When Ca1 Cl1 Mg1 P1 [P-3m1] is calculated with HSE06, the cell volume per atom is 25.8 Å3/atom.